Task: estimate the transition-state theory on r2SCAN-D4//PBE0-D3(BJ) result for the gas-phase reaction ZrCp(NMe2)3 + HF → ZrCpF(NMe2)2 + HNMe2 (remark: not checked against measurements; the reactants first form a complex; the barrier from the reactants' complex may be much higher).
Answer: log10 of the pseudo-first-order rate coefficient (s⁻¹) at 400 °C under 100 Pa of the co-reactant 6.5

Q: What does transition-state theory on ωB97M(2)//PBE0-D3(BJ) give for the gas-phase reaction MoCpMe(CO)3 + H2 → MoHMe(CO)3 + CpH (remark: not checked against measurements; the saddle lies below the separated products; oxidative addition wasn't searched)?
A: The log10 of the pseudo-first-order rate coefficient (s⁻¹) at 200 °C under 100 Pa of the co-reactant is -24.1, the log10 of the pseudo-first-order rate coefficient (s⁻¹) at 300 °C under 100 Pa of the co-reactant is -19.1 and the log10 of the pseudo-first-order rate coefficient (s⁻¹) at 400 °C under 100 Pa of the co-reactant is -15.6.

Q: What does transition-state theory on PBE0-D3(BJ) give for the gas-phase reaction Si2Cl6 + HF → Si(SiCl3)FCl2 + HCl (remark: not checked against measurements; the barrier from the reactants' complex may be much higher)?
A: The log10 of the pseudo-first-order rate coefficient (s⁻¹) at 200 °C under 100 Pa of the co-reactant is -7.5, the log10 of the pseudo-first-order rate coefficient (s⁻¹) at 300 °C under 100 Pa of the co-reactant is -5.6 and the log10 of the pseudo-first-order rate coefficient (s⁻¹) at 400 °C under 100 Pa of the co-reactant is -4.3.

Task: estimate the transition-state theory on ωB97M-V//PBE0-D3(BJ) result for the gas-phase reaction MoOF4 + SiH4 → Mo(O)HF3 + SiH3F (remark: not checked against measurements).
Answer: log10 of the pseudo-first-order rate coefficient (s⁻¹) at 200 °C under 100 Pa of the co-reactant -7.5, log10 of the pseudo-first-order rate coefficient (s⁻¹) at 300 °C under 100 Pa of the co-reactant -5.6 and log10 of the pseudo-first-order rate coefficient (s⁻¹) at 400 °C under 100 Pa of the co-reactant -4.3

Task: estimate the transition-state theory on ωB97M-V//PBE0-D3(BJ) result for the gas-phase reaction Rh(Me-amd)(C2H4)2 + H2 → RhH(C2H4)2 + HMe-amd (Me-amd: N,N'-dimethylacetamidinato) (remark: not checked against measurements; the saddle lies below the separated products; oxidative addition wasn't searched).
Answer: log10 of the pseudo-first-order rate coefficient (s⁻¹) at 200 °C under 100 Pa of the co-reactant -5.2, log10 of the pseudo-first-order rate coefficient (s⁻¹) at 300 °C under 100 Pa of the co-reactant -3.8 and log10 of the pseudo-first-order rate coefficient (s⁻¹) at 400 °C under 100 Pa of the co-reactant -2.8

Task: estimate the transition-state theory on ωB97M(2)//PBE0-D3(BJ) result for the gas-phase reaction Ti(OiPr)4 + H2 → TiH(OiPr)3 + iPrOH (remark: not checked against measurements; the saddle lies below the separated products).
Answer: log10 of the pseudo-first-order rate coefficient (s⁻¹) at 200 °C under 100 Pa of the co-reactant -12.0, log10 of the pseudo-first-order rate coefficient (s⁻¹) at 300 °C under 100 Pa of the co-reactant -9.2 and log10 of the pseudo-first-order rate coefficient (s⁻¹) at 400 °C under 100 Pa of the co-reactant -7.2

Q: What does transition-state theory on CCSD(T)//PBE0-D3(BJ) give for the gas-phase reaction SiH2Cl2 + HF → SiHFCl2 + H2 (remark: not checked against measurements; the barrier from the reactants' complex may be much higher)?
A: The log10 of the pseudo-first-order rate coefficient (s⁻¹) at 200 °C under 100 Pa of the co-reactant is -11.9, the log10 of the pseudo-first-order rate coefficient (s⁻¹) at 300 °C under 100 Pa of the co-reactant is -9.2 and the log10 of the pseudo-first-order rate coefficient (s⁻¹) at 400 °C under 100 Pa of the co-reactant is -7.3.

Q: What does transition-state theory on ωB97M-V//PBE0-D3(BJ) give for the gas-phase reaction Li(Me-amd) + H2O → Li(OH) + HMe-amd (Me-amd: N,N'-dimethylacetamidinato) (remark: not checked against measurements; the saddle lies below the separated products; the reactants first form a complex; the barrier from the reactants' complex may be much higher)?
A: The log10 of the pseudo-first-order rate coefficient (s⁻¹) at 200 °C under 100 Pa of the co-reactant is 3.7, the log10 of the pseudo-first-order rate coefficient (s⁻¹) at 300 °C under 100 Pa of the co-reactant is 4.4 and the log10 of the pseudo-first-order rate coefficient (s⁻¹) at 400 °C under 100 Pa of the co-reactant is 4.8.